DFT results

Compound; Symmetry; System; Functional; Remark; Energy per atom referenced to the P-3m1 atomic arrangement [meV atom⁻¹]
Sc2Ge2Te5; P3m1, #156; P3m1 chemical order, 29% hetero-pairs; PET-MAD-S 1.6 (machine-learned potential); doubtful: it includes the strain energy of another functional's geometry; 29.20
ScGaN2; R-3m; -; PBE0; doubtful: it includes the strain energy of another functional's geometry; -0.090